{"compound": "baddeleyite (ZrO2)", "system": "Si-for-Zr substitution", "method": "DD-RSH-CAM", "remark": "a charge may not be stable", "(-/0) thermodynamic transition level above the valence band edge [eV]": 5.37, "(-/0) thermodynamic transition level below the conduction band edge [eV]": 0.92, "(2-/-) thermodynamic transition level above the valence band edge [eV]": 5.57, "(2-/-) thermodynamic transition level below the conduction band edge [eV]": 0.72}
{"compound": "low quartz (SiO2)", "system": "Cr-for-Si substitution", "method": "HSE06", "remark": "less sure for a partly filled d or f shell; the host's gap may be too narrow; this method missed its lab check", "(0/+) thermodynamic transition level above the valence band edge [eV]": 1.57, "(0/+) thermodynamic transition level below the conduction band edge [eV]": 6.25, "(-/0) thermodynamic transition level above the valence band edge [eV]": 4.63, "(-/0) thermodynamic transition level below the conduction band edge [eV]": 3.19, "(2-/-) thermodynamic transition level above the valence band edge [eV]": 7.22, "(2-/-) thermodynamic transition level below the conduction band edge [eV]": 0.60}